BaZn2Sb2 (space group Pnma) was studied in r2SCAN+rVV10, where its theoretical E<sub>g</sub> equals 0.1 eV.

Nd<sub>3</sub>O<sub>7</sub>Ru (space group Amm2) was studied in r2SCAN (remark: 4f levels left out), where its theoretical E<sub>g</sub> equals 1.2 eV.